r2SCAN meta-GGA gives Al3O3N [R-3m] a volume of 9 Å³/atom.

phonons alone in r2SCAN, at 300 K predicts that SrPtSb-type PtBaAs has an electronic mean free path ℓ at room temperature calculated with r²SCAN of 3.2 nm.

r2SCAN+rVV10 gives Zr2Te4O11Cl2 [P-1] a static dielectric constant of 16.

r2SCAN meta-GGA gives InTcSc2 [Fm-3m] a ΔEf of -0.4 eV/atom.

r2SCAN, from the Fermi surface predicts that A15 SnTa3 has an average unscreened plasma frequency of 3.92 eV.

r2SCAN meta-GGA gives ZnLiKO2 [Pnma] a volume of 14 Å³/atom.

r2SCAN+rVV10 predicts that PbHg2S2Br2 [I212121] has a computed direct band gap of 2.52 eV.

DD-r2SCANH with spin-orbit coupling gives K2NbO4H [Pm] an excess of the smallest direct bandgap over the fundamental bandgap at the DD-r2SCANH level of 0.00 eV.

DFT (PBEsol) gives ThRaN2 [P63/mmc] (temperature: 300) a phonon thermal conductivity κph in the best heat-conducting direction at room temperature (Boltzmann transport, PBEsol functional) of 3.32 W/(m K), a phonon thermal conductivity κph in the direction where it is lowest, from the Boltzmann equation with the PBEsol functional at room temperature of 3.21 W/(m K), a κL,max/κL,min at room temperature from the PBEsol phonon BTE of 1.03, a PBEsol-BTE mean phonon thermal conductivity at room temperature neglecting phonon-isotope scattering of 3.25 W/(m K), an average relative phonon linewidth at room temperature (PBEsol) of 5.8 % and a fraction of lattice thermal conductivity due to wave-like tunneling at room temperature from the Boltzmann transport equation with PBEsol of 9 %.

r2SCAN meta-GGA gives SnAuTh [P-6m2] a ΔEf of -0.7 eV/atom.

HSE06 hybrid DFT gives plumbic iodide [I4/mmm] a computed VBM–CBM gap of 0.0 eV.

r2SCAN with independent particles and HSE06's gap predicts that MoNbAgO6 [Ima2] has a high-frequency dielectric constant ε∞ in the independent-particle approximation of 4.59, an Abbe number of 15.4, a variation of the optical absorption onset with polarisation of 0.03 eV and a linear absorption coefficient at a wavelength of 589 nm of 0.00 per μm.

PBEsol with the coupling to phonons gives YTaC2 [R-3m] a γ of 2.13 mJ/(mol K²).

r2SCAN+rVV10 predicts that chalcopyrite CuBTe2 has a computed VBM–CBM gap of 1.2 eV.

time-dependent LDA gives caesium magnesium bromide [Pm-3m] a main EELS peak energy (TDDFT) of 19.8 eV.

BSE on r2SCAN gives H4F5Cl [P1] an energy of the first Cl K-edge peak below the conduction band minimum (BSE) of 7.3 eV.

r2SCAN, of the electrons alone gives bismuth tellurium iodide [F-43m] an optical birefringence of 0.000 and a refractive index of 2.921.

r2SCAN meta-GGA predicts that Y5In3 [P63/mcm] has a mass density of 5.57 g cm⁻³, a signed distance to the hull of all other phases (positive above) of 21 meV atom⁻¹, a crystal binding energy relative to isolated atoms of 4.01 eV/atom and a density of states at the Fermi level of 1.19 per eV per atom.

r2SCAN meta-GGA predicts that Cu2SrTe2 [Pnma] has a ΔEf of -0.8 eV/atom.

r2SCAN with independent particles and HSE06's gap, where absorption reaches 1 per μm predicts that niobium oxydibromide [C2/m] (gap: HSE06, wavelength: 589, thickness: 500) (remark: by direct transitions alone, 0.45 eV above the indirect gap) has an optical absorption edge taken at α = 1 μm⁻¹ of 2.04 eV.

In experiments on NbSi2 (hexagonal, P6222), the formation enthalpy is -138.1 kJ/mol, or -0.4771 eV/atom (298 K). DFT (PBEsol) gives C54 NbSi2 [Fddd] a ΔEf of -0.6 eV/atom.

a calculation of effective masses (r2SCAN on HSE06's structure, without spin-orbit coupling) gives BeGaBO4 [I-4] a ⟨mh*⟩ of 3.31 m_0, an electron density-of-states effective mass of 0.52 m_0, a lightest principal electron mass of 0.53 m_0, a largest principal value of the conduction-band effective mass tensor of 0.53 m_0, an energy separation to the next conduction band at the CBM of 2.46 eV and a hole density-of-states effective mass of 8.38 m_0.

r2SCAN meta-GGA gives cubic perovskite NbBaO3 an ω_log (r2SCAN) of 38.1 meV and an electron–phonon coupling constant times mean square phonon energy in r2SCAN of 474 meV².

HSE06 hybrid DFT predicts that cesium zinc orthophosphate [Pnma] has a computed direct band gap of 6.11 eV.

r2SCAN meta-GGA gives Ti11Na4O24 [Cmcm] a static dielectric constant of 44.

r2SCAN+D4 predicts that NbO2I [Pnma] (remark: without LO-TO splitting) has a top zone-centre optical mode of 762 cm-1.

r2SCAN meta-GGA predicts that TiNbSbO6 [P21/c] has a computed EP at the smallest direct gap of 0.07 eV.

When BaTiO3 (P4mm) is measured, the band gap is 3.3 eV (n-type). HSE06 hybrid DFT predicts that barium metatitanate [I-43m] has a computed VBM–CBM gap of 3.7 eV.

r2SCAN meta-GGA predicts that Si3P2 [C2/m] has a signed distance to the hull of all other phases (positive above) of 35 meV atom⁻¹.

PBE0 gives CsNb2HO5 [Pna21] a volume of 16 Å³/atom.

r2SCAN+rVV10 gives Bi4SnCd3Rb2 [P-4m2] a ΔEf of -0.2 eV/atom.

r2SCAN meta-GGA predicts that BaAgTeF [P4/nmm] has a volume of 25 Å³/atom.